{"compound": "Cl substituting for Ru at the Σ5 (210)[001] symmetric tilt grain boundary in CsCl-type RuAl", "system": "one solute atom per 1.19 nm²", "method": "PBEsol", "remark": "not checked against measurements", "Rice-Wang change in the work of separation per solute atom (negative if embrittling) (solute left where the cleavage finds it) [eV]": -1.84}
{"compound": "silicon impurity at the CSL Σ9 (221)[11̄0] symmetric tilt boundary in fcc iridium", "system": "solute concentration at the boundary of 1 atom/0.89 nm²", "method": "r2SCAN", "remark": "only its sign was checked against measurements", "Rice-Wang change in the work of separation per solute atom (negative if embrittling) (solute left where the cleavage finds it) [eV]": -0.75, "change in the work of separation per area (solute left where the cleavage finds it) [J/m²]": -0.14}
{"compound": "Pd at the Cu(111)/bcc Ta(110) coincidence interface", "system": "one solute per 0.78 nm² of interface, lattice-matched at 14:10 surface cells with a 10.2° twist, mismatch strain of 3.1% and -2.7% taken up by Ta", "method": "RPBE", "remark": "the same calculation in r2SCAN missed its lab check; an idealized interface, with no sites tried inside the Ta; the conductor would break within itself first", "Rice-Wang change in the work of separation per solute atom (negative if embrittling) (solute on the Cu fracture surface) [eV]": 0.28}
{"compound": "hcp Ru Σ13 (314̄0)[0001] symmetric tilt grain boundary containing O", "system": "solute concentration at the boundary of 1 atom/0.83 nm²", "method": "PBEsol", "remark": "only its sign in r2SCAN was checked against measurements", "Rice-Wang change in the work of separation per solute atom (negative if embrittling) (solute left where the cleavage finds it) [eV]": -2.21}
{"compound": "Nb segregant at the Ta-terminated Mo(110)/WC-type TaN(0001) coincidence interface", "system": "areal solute density 1/1.05 nm⁻², commensurate 15:14 surface cells, θ = 0.4°, ε(TaN) = 1.4%, -0.7%", "method": "PBEsol", "remark": "the same calculation in r2SCAN missed its lab check; an idealized interface, with no sites tried inside the TaN", "Rice-Wang change in the work of separation per solute atom (negative if embrittling) (solute on the TaN fracture surface) [eV]": 1.48}
{"compound": "interstitial C at the coincidence interface of Si-terminated NiSi2(111) with Ta-terminated WC-type TaN(0001)", "system": "one solute atom per 0.88 nm², matched at 7:12 surface cells, rotated by 10.9°, TaN strained by -1% and -1%", "method": "RPBE", "remark": "the same calculation in r2SCAN missed its lab check; an idealized interface, with no sites tried inside the TaN; the conductor would break within itself first", "Rice-Wang change in the work of separation per solute atom (negative if embrittling) (solute on the NiSi2 fracture surface) [eV]": 1.40}
{"compound": "C11b MoSi₂ with Zn substituted on Mo sites at the (112)[11̄0] symmetric tilt grain boundary", "system": "solute concentration at the boundary of 1 atom/0.82 nm²", "method": "PBEsol", "remark": "not checked against measurements", "Rice-Wang change in the work of separation per solute atom (negative if embrittling) (solute at its most stable site on either fracture surface) [eV]": -2.31}
{"compound": "S substituting for Al at the metastable form of the coincidence interface of Al-terminated θ-CuAl2(001) with N-terminated WC-type TaN(0001)", "system": "areal solute density 1/1.08 nm⁻², commensurate 3:15 surface cells, θ = 15°, ε(TaN) = 0.1%, -3.7%", "method": "PBEsol", "remark": "the same calculation in r2SCAN missed its lab check; an idealized interface, with no sites tried inside the TaN; the clean interface may be only metastable; a lower structure may exist; the fracture surfaces are metastable; the conductor would break within itself first", "Rice-Wang change in the work of separation per solute atom (negative if embrittling) (solute on the CuAl2 fracture surface) [eV]": -1.52}
{"compound": "interstitially dissolved C at the [001] symmetric tilt Σ5 (310) boundary in CsCl-type RhAl", "system": "solute concentration at the boundary of 1 atom/0.84 nm²", "method": "r2SCAN", "remark": "not checked against measurements", "Rice-Wang change in the work of separation per solute atom (negative if embrittling) (solute at its most stable site on either fracture surface) [eV]": -0.40, "change in the work of separation per area (solute at its most stable site on either fracture surface) [J/m²]": -0.08, "free-surface segregation energy from an interstitial site in bulk RhAl (negative if bound) (solute at its most stable site on either fracture surface) [eV]": -3.37}
{"compound": "Ta at the Σ5 (210)[001] symmetric tilt grain boundary in bcc Mo", "system": "one solute atom per 0.89 nm²", "method": "RPBE", "remark": "only its sign in r2SCAN was checked against measurements", "Rice-Wang change in the work of separation per solute atom (negative if embrittling) (solute at its most stable site on either fracture surface) [eV]": 0.12}
{"compound": "Al at the Rh(111)/bcc Ta(110) coincidence interface", "system": "one solute per 0.75 nm² of interface, lattice-matched at 6:5 surface cells with a 19.5° twist, mismatch strain of -0.4% and -2.4% taken up by Ta", "method": "RPBE", "remark": "the same calculation in r2SCAN missed its lab check; an idealized interface, with no sites tried inside the Ta; the conductor would break within itself first", "Rice-Wang change in the work of separation per solute atom (negative if embrittling) (solute on the Ta fracture surface) [eV]": 1.85}
{"compound": "Ru at the coincidence interface of Cu(111) with Ta-terminated WC-type TaN(0001)", "system": "one solute atom per 0.66 nm², matched at 4:3 surface cells, rotated by 30°, TaN strained by -0.6% and -0.6%", "method": "PBEsol", "remark": "the same calculation in r2SCAN missed its lab check; an idealized interface, with no sites tried inside the TaN; the conductor would break within itself first", "Rice-Wang change in the work of separation per solute atom (negative if embrittling) (solute on the TaN fracture surface) [eV]": -0.08}